DFT results

With ωB97X-D3(BJ), we obtain for the homogeneous gas-phase protolytic reaction between In(CH₃)F₂ and HF producing InF₃ and CH₄ a In-F distance (new bond in the first product) of 1.92 Å, a In-F Mayer bond order (new bond in the first product) of 0.91, a Hirshfeld charge on the In in the first product of 0.99 e, a H-C distance (new bond in the second product) of 1.10 Å and a H-C Mayer bond order (new bond in the second product) of 1.00.
Calculations on the exit-channel complex of the gas-phase InH₂F + AlH₃ → InH₃ + AlH₂F ligand exchange (in the singlet electronic state) with ωB97X-D3(BJ) yield a In-F distance (bond that the reaction breaks) of 3.74 Å, a In-F Mayer bond order (bond that the reaction breaks) of 0.00, a Al-H distance (bond that the reaction breaks) of 1.73 Å, a Al-H Mayer bond order (bond that the reaction breaks) of 0.56, a In-H distance (bond that the reaction forms) of 1.94 Å and a In-H Mayer bond order (bond that the reaction forms) of 0.38.